First-principles data

BiSn3Pt4Ba2 [P-4m2] by DFT-HSE06 => calculated E_g 0.00 eV